First-principles data

With r2SCAN+rVV10, we obtain for a reconstruction of the clean β-phase Si3N4 (0001) face, after HF adsorption (9.3 molecules nm⁻²) (1.50 nm² surface cell) (remark: a rebuilt layer, which a real surface needn't reach; from a provisional projection) a mean H-N ICOHP for added hydrogen bonded to 1 N of -8.86 eV and an ICOBI-derived mean bond order of H–N bonds formed by added H having 1 N in the first coordination shell of 0.84.
With r2SCAN+rVV10, we obtain for AlN(0001), with NH2 on three in four of the top Al atoms and NH3 on the rest, after adsorbing 2.0 HF per nm² (1.00 nm² cell) (remark: from a provisional projection; the polar slab has an unscreened field) a mean H-N ICOHP for added hydrogen bonded to 1 N of -8.86 eV and an ICOBI-derived mean bond order of H–N bonds formed by added H having 1 N in the first coordination shell of 0.87.